DFT results

With AM05, we obtain for SnSi2GeO8 (space group P1) an electron effective mass m* of 0.68 m0.
With DFT (r2SCAN), we obtain for HfTiCl8 (space group P2) (remark: doubtful) an electron effective mass m* of 5.23 m0.
Calculations on LaTaN2O (space group Fmmm) with DFT-PBEsol yield an electron effective mass m* of 0.35 m0.
Calculations on chalcopyrite magnesium silicon arsenide with PW91 yield an electron effective mass m* of 0.36 m0.
With DFT-PBE, we obtain for Ba3ZrSn2O9 (space group P4/mmm) an electron effective mass m* of 0.24 m0.
With DFT-PBEsol, we obtain for SnSi5C6 (space group P3m1) an electron effective mass m* of 0.44 m0.
With DFT-PBE, we obtain for NaYC2O6 (space group C2) (-1.6% axial strain in the [100] direction) (remark: doubtful) an electron effective mass m* of 2.10 m0.
With DFT-PBEsol, we obtain for Tl2BrCl (space group P4/mmm) an electron effective mass m* of 0.22 m0.